TiFeGe [F4̄3m] by r²SCAN -> density 6.12 g/cm³, cohesive energy 4.62 eV/atom, states at Fermi level 0.51 per eV per atom
ScAlSe₃ [Cmc2₁] by rev-vdW-DF2 -> density 4.12 g/cm³, energy above competing phases 16 meV/atom
TlScTe₂ [R3̄m] by r2SCAN+rVV10 -> density 6.73 g/cm³, energy above competing phases -57 meV/atom, cohesive energy 3.97 eV/atom
La2ZnO4 [I4/mmm] by r2SCAN+rVV10 -> density 6.67 g/cm³, cohesive energy 6.16 eV/atom
Re₃Tc [P6₃/mmc] by r²SCAN -> density 18.70 g/cm³, energy above competing phases 3 meV/atom, cohesive energy 7.22 eV/atom, states at Fermi level 0.78 per eV per atom
Na₃O [P3̄m1] by r2SCAN+rVV10 -> density 1.73 g/cm³, energy above competing phases 93 meV/atom, cohesive energy 2.51 eV/atom, states at Fermi level 0.15 per eV per atom
Y₃RuAs₂ [P3̄m1] by r²SCAN -> density 5.92 g/cm³, energy above competing phases 303 meV/atom, cohesive energy 5.08 eV/atom, states at Fermi level 0.28 per eV per atom
Cs₂HgMnCl₆ [Fm3̄m] by r2SCAN+U+rVV10 -> density 4.38 g/cm³, energy above competing phases 7 meV/atom
rubidium tantalate [Amm2] by r²SCAN -> density 7.87 g/cm³, energy above competing phases 21 meV/atom, cohesive energy 6.28 eV/atom
In₄SnTeI₄ [I4] by r2SCAN+rVV10 -> density 5.16 g/cm³, energy above competing phases 92 meV/atom, cohesive energy 2.63 eV/atom
NaAlSnS₄ [I4̄], spin polarization neglected by r²SCAN -> density 2.74 g/cm³
InSiHSe4 [P21] by r2SCAN+rVV10 -> density 4.48 g/cm³, energy above competing phases 104 meV/atom, cohesive energy 3.30 eV/atom